Crystal, Space group, Case, Method, Remark, Result
IrSi, "Pnma, #62", "Cl_i center, most stable site, Cl taken from HCl with release of H2", RPBE on rescaled r2SCAN geometries, "not checked against measurements; the small cell strains the interstitial, raising its energy", dissolution energy neglecting zero-point vibrations 5.84 eV; impurity solution energy after r2SCAN zero-point correction 5.85 eV
GeSe in the amorphous state, -, "one Ar atom, at one cell's lowest site, centred 2.19 Å from the nearest atom of the undisturbed glass, closest contact Ar to Se 3.14 Å", PBE0-D3(BJ) on r2SCAN+rVV10 geometries, not checked against measurements; a learned potential made the glass; bonds of the glass change, "binding energy of the dissolved species in the host (free gas as zero, negative if bound) 0.27 eV"